{"formula": "C in place of Si at the coincident-lattice interface between the Si-terminated (111) face of NiSi2 and the Ti-terminated (111) face of TiN", "case": "0.88 nm² of interface per solute atom, surface cell ratio 7:12, relative rotation 10.9°, residual TiN strain -2.8% / -2.8%", "xc": "DFT (r2SCAN)", "remark": "not checked against measurements; an idealized interface, with no sites tried inside the TiN", "segregation energy from its most stable form, off the lattice sites beside an empty Si site, in bulk NiSi2 (negative if bound) (most stable site) [eV]": -2.16}